Computed values

DFT (LDA) run on In2GaNAs2 [Imm2], ε_biax = +2.4% in the (010) plane finished: electronic density of states near the Fermi level (within about 0.2 eV) = 0.110 states/eV per atom, strain energy Es = 10.34 meV per atom, mean in-plane stress (negative in compression) = 3.223 GPa
AM05 run on Ag3Pt [Pm-3m] (remark: doubtful) finished: electronic density of states near the Fermi level (within about 0.2 eV) = 0.288 states/eV per atom